{"formula": "Si-I", "case": "Sb_Si–N_i pair, charge 0, Cs symmetry, local vibrational mode: the 3rd highest of 3, mostly of atoms other than the defect's N", "xc": "r2SCAN meta-GGA", "harmonic frequency [cm⁻¹]": 574, "ω_harm (64-site cell, 1 k-point) [cm⁻¹]": 577, "harmonic vibrational frequency with the defect's ¹⁴N replaced by ¹⁵N [cm⁻¹]": 572, "harmonic frequency with one ²⁸Si atom 1.79 Å from the defect's N replaced by ³⁰Si [cm⁻¹]": 565}
{"formula": "OH-terminated amorphous SiO2 (4.1 OH nm⁻²)", "case": "band of the bend of OH bonded to Si (the highest in wavenumber of 4 such; one mode per cell) at the reacting site before the step O-H* + SiMe3(NMe2) → O-SiMe2(NMe2)* + CH4, 1.5 nm² cell", "xc": "DFT (PBEsol)", "remark": "such values missed their lab check in r2SCAN+rVV10; one small patch, and a learned potential made the glass", "harmonic vibrational frequency [cm⁻¹]": 1176}